DFT results

ordered Cd₀.₅Hg₀.₅I₂ (P4̄m2), biaxially strained by -2.25% in the (001) plane | PBE+D3 | calculated energy gap: 1.6 eV
TaWCrC (P3̄m1), ordering with P3̄m1 symmetry, 17% of pairs unlike | rSCAN | calculated energy gap: 0.0 eV
quartz-type GeO₂, biaxially strained by +1.5% in the (112̄0) plane | GLLB-SC | calculated energy gap: 5.9 eV; vs experiment: unstrained GeO2 (hexagonal, quartz type, P3121): band gap 6.6 eV
ordered Hf₀.₅Ti₀.₅S₂ (P2/m) | GLLB-SC | calculated energy gap: 0.7 eV
TaWC₂ (R3̄m), -1.2% axial strain in the [11̄00] direction | rev-vdW-DF2 | calculated energy gap: 0.0 eV
CoNiGe₄ (R3̄m), lattice parameters set to RuNiGe₄ values | WC | calculated energy gap: 0.0 eV
Ga₃AlP₂As₂ (Fmm2) | HSE06@PBE | calculated energy gap: 1.9 eV
ordered Sn₀.₂₅Si₀.₇₅O₂ (P2/m) | vdW-DF | calculated energy gap: 3.0 eV